{"formula": "a-In–Ga–Zn–O with cation ratio In:Ga:Zn = 10:1:1", "case": "In atom (bonded to 6 O; 3.27 Å from the defect) at interstitial H (charge -1; as a hydroxyl; nearest metals In at 2.7 Å, In at 2.8 Å, Zn at 2.9 Å, In at 3.2 Å and In at 3.3 Å)", "xc": "r2SCAN meta-GGA", "remark": "not checked against measurements; a learned potential made the glass; it may ionize in a larger cell; metals trap two of the electrons, and in HSE06 such forms are almost never as stable as charge +1; without the cell's charged background, about 0.2 eV higher per unit of positive charge; with the core hole its sign may differ", "In 1s XPS binding energy shift (initial-state approximation) referenced to the mean of all In sites in the defect-free film [eV]": -0.30, "initial-state In 1s core-level binding energy shift relative to the same atom in the defect-free structure [eV]": -0.18}
{"formula": "amorphous In-Ga oxide (In:Ga = 2:1)", "case": "In atom (bonded to 6 O; 3.72 Å from the defect) at an O vacancy (charge +2; the missing O was bonded to 2 In and 1 Ga; nearest metals Ga at 1.9 Å, In at 2.5 Å, In at 2.8 Å, In at 3.2 Å and In at 3.6 Å)", "xc": "r2SCAN meta-GGA", "remark": "not checked against measurements; a learned potential made the glass; includes a lasting rearrangement of the glass; without the cell's charged background, about 0.2 eV higher per unit of positive charge; with the core hole its sign may differ", "In 1s XPS binding energy shift (initial-state approximation) referenced to the mean of all In sites in the defect-free film [eV]": -0.26, "initial-state In 1s core-level binding energy shift relative to the same atom in the defect-free structure [eV]": -0.16}
{"formula": "a-In–Ga–Zn–O with cation ratio In:Ga:Zn = 5:1:3", "case": "In atom (bonded to 5 O; 3.79 Å from the defect) at an O vacancy holding one H (charge -1; as H on metal; the missing O was bonded to 4 In; nearest metals In at 1.7 Å, In at 1.8 Å, In at 2.2 Å, In at 2.4 Å and Zn at 3.2 Å)", "xc": "r2SCAN meta-GGA", "remark": "not checked against measurements; a learned potential made the glass; it may ionize in a larger cell; metals trap two of the electrons, and in HSE06 such forms are almost never as stable as charge +1; without the cell's charged background, about 0.2 eV higher per unit of positive charge; with the core hole its sign may differ", "In 1s XPS binding energy shift (initial-state approximation) referenced to the mean of all In sites in the defect-free film [eV]": -0.08, "initial-state In 1s core-level binding energy shift relative to the same atom in the defect-free structure [eV]": 0.03}
{"formula": "amorphous InZnO_x (In/Zn = 1/2)", "case": "In atom (bonded to 5 O; 3.65 Å from the defect) at an O vacancy holding one H (charge +1; as H on metal; the missing O was bonded to 2 In and 2 Zn; nearest metals Zn at 2.0 Å, In at 2.1 Å, Zn at 2.1 Å, In at 2.5 Å and Zn at 2.9 Å)", "xc": "r2SCAN meta-GGA", "remark": "not checked against measurements; a learned potential made the glass; without the cell's charged background, about 0.2 eV higher per unit of positive charge; with the core hole its sign may differ", "In 1s XPS binding energy shift (initial-state approximation) referenced to the mean of all In sites in the defect-free film [eV]": -0.03, "initial-state In 1s core-level binding energy shift relative to the same atom in the defect-free structure [eV]": -0.09}